{"formula": "clean C54 TiSi2(001) surface", "case": "surface Ti atom (bonded to 7 Si, and to C of the adsorbate; 0.1 Å above the adsorbate-free surface's top heavy atom) beside intact adsorbed AlMe3, coverage 0.64 per nm²", "xc": "PBEsol ΔSCF on r²SCAN+rVV10 geometries", "remark": "its lab check passed, but had no case like this; the thin slab distorts; the surface is metastable, as it has a lower form; its calibration, in a metal, may not carry over; a bond of the surface opens", "Fermi-referenced Ti 2p3/2 XPS binding energy calibrated to a single measured peak [eV]": 454.03}
{"formula": "clean (100) surface of TiN", "case": "surface Ti atom (bonded to 5 N, and to O of the adsorbate; 0.2 Å above the adsorbate-free surface's top heavy atom) beside intact adsorbed butanal, coverage 0.86 per nm²", "xc": "RPBE ΔSCF on r²SCAN+rVV10 geometries", "remark": "its lab check passed, but had no case like this; its calibration, in a metal, may not carry over", "Fermi-referenced Ti 2p3/2 XPS binding energy calibrated to a single measured peak [eV]": 455.41}